## TlCuS (space group P4/nmm)
DFT (LDA) results
mean atomic volume: 19 Å^3/atom

## Zr4Te3Se (space group I4mm)
DFT (r2SCAN) results
ρ_calc: 6.740 g/cc
nearest-neighbor distance averaged over all atoms: 2.864 angstrom
length of lattice vector a: 5.301 angstrom
lattice constant c: 14.49 angstrom
mean separation ⟨d⟩ between selenium and its 6 closest neighbors: 2.963 angstrom
mean separation ⟨d⟩ between tellurium and its 6 closest neighbors: 3.099 angstrom

## Be2Si2PSb3 (space group C2)
DFT-PBEsol results
remark: doubtful
static εr: 14

## BiCu2Sn4 (space group R-3m)
r2SCAN+SOC results
E_f: 0.1 eV per atom

## Ga4PBiSb2 (space group R3m, rhombohedral)
DFT (r2SCAN) results
density of states N(E) averaged over approximately EF ± 0.2 eV: 0.055 states/eV per atom

## PbSiC (space group Imm2)
vdW-DF-cx results
mean atomic volume: 19 Å^3/atom

## Ba2V2Se2OF2 (space group I4/mmm), -0.75% uniaxial strain along [100]
DFT-PBEsol results
remark: not the ground state; doubtful: two programs disagree under PBEsol
density of states N(E) averaged over approximately EF ± 0.2 eV: 0.388 states/eV per atom
spin polarization around the Fermi energy: -12.38 %
largest single-site spin moment (m_max): 1.578 μ_B
energy difference ΔE with respect to the unstrained lattice: -25.13 meV per atom
σ_uniaxial (tensile > 0): -2.097 GPa

## TlGaSSe (space group C2/m), +3% uniaxial strain along [100], other dimensions held
DD-r2SCANH results
calculated lowest direct bandgap: 1.404 eV

## Sc4As3S (space group Cmmm, orthorhombic)
DFT (r2SCAN) results
length of lattice vector a: 7.658 angstrom
cell parameter along the b axis: 10.82 angstrom
lattice constant c: 3.828 angstrom
ρ_calc: 4.571 g/cc
nearest-neighbor distance averaged over all atoms: 2.704 angstrom

## CeCo2P2 (space group I4/mmm, tetragonal)
DFT (r2SCAN) results
remark: doubtful
calculated Eg: 0.0 eV

## NaScGeO4 (space group I-4, tetragonal)
G0W0+BSE results
binding energy of the lowest zero-momentum exciton: 1.056 eV
BSE refractive index at 589 nm: 1.676

## Nb4Mo3Pt (space group Pmmm, orthorhombic)
hybrid DFT (HSE06) results
mean atomic volume: 16 Å^3/atom

## LaRhGe (space group P-6m2, hexagonal)
DFT (r2SCAN) results
mean atomic volume: 22 Å^3/atom

## ErRh2PtB (space group P4/mmm, tetragonal)
PET-OMat-S (machine-learned potential) results
E_f: -0.9 eV per atom

## KTlI2 (space group R3m, rhombohedral), in the unit cell of RbTlI2
DD-r2SCANH results
calculated Eg: 4.7 eV

## NiGe2 (space group Pnnm, orthorhombic)
DFT (r2SCAN) results
density of states N(E) averaged over approximately EF ± 0.2 eV: 0.349 states/eV per atom
Drude plasma energy ħω_p averaged over directions: 5.545 eV
⟨ρλ⟩ (orientational average): 12.18 10⁻¹⁶ Ω m²